Simulation summary

- N<sub>2</sub>H<sub>4</sub>(a) → NH<sub>2</sub>NH(a) + H(a) on Rh(211) precovered with 1.7 hexafluoroacetylacetonato ligands/nm², 1.78 nm² cell, hfac: hexafluoroacetylacetonate: RPBE//rev-vdW-DF2 (remark: the layer has a lower arrangement that the search missed; the barrier may be too high, as the path starts above the reactants' lowest state; the layer rearranges into a higher form than its reference, and a lower one may exist; the search may have missed a lower arrangement of the layer; any barrier to entering the layer is left out) transition-state energy relative to the gas-phase reactant 0.25 eV